Calculated properties

Calculations on PrCo2B2 in I4/mmm with r²SCAN yield a plasma energy of 4.1 eV, a root mean square Fermi speed of 0.47 ×10⁶ m/s, a states of both spins at Fermi level of 0.38 per eV per atom, an electron phonon coupling lambda of 0.31, a transport electron phonon coupling of 0.31 and a phonon energy below which half of the transport coupling lies of 21 meV.
With r2SCAN + SOC, we obtain for free carriers (electrons) in ZnGaAlTe$_2$Se$_2$ in P1, triclinic a Seebeck coefficient at 600 K (doping 1e+18 per cm³) of -526 μV/K, a Seebeck coefficient at 600 K (doping 1e+19 per cm³) of -332 μV/K, a Seebeck coefficient at 600 K (doping 1e+20 per cm³) of -173 μV/K and a Seebeck coefficient at 600 K (doping 1e+21 per cm³) of -75 μV/K.
With r²SCAN, we obtain for K$_6$Si$_2$O$_7$ in P2$_1$/c, monoclinic a vibrational free energy (50 K) of 61 meV/atom, a vibrational free energy (100 K) of 58 meV/atom, a vibrational free energy (200 K) of 44 meV/atom, a vibrational free energy (298 K) of 22 meV/atom, a vibrational free energy (600 K) of -84 meV/atom and a vibrational free energy (1000 K) of -279 meV/atom.
Calculations on Sb$_2$TeS$_2$ in R3m, rhombohedral with r2SCAN+rVV10 and r2SCAN (remark: signs depend on the cell's orientation) yield a piezoelectric stress coefficient (e15) of -0.72 C/m², a piezoelectric stress coefficient (e22) of 4.02 C/m², a piezoelectric stress coefficient (e31) of -0.23 C/m² and a piezoelectric stress coefficient (e33) of -0.74 C/m².